Calculated properties

ilmenite-type ZnSiO3 by HSE06@PBE → theoretical energy band gap 5.96 eV
ordered TiSi0.5Ge0.5 in P21/m, +1% equibiaxial strain in (001) by r2SCAN+D3(BJ) → theoretical energy band gap 0.00 eV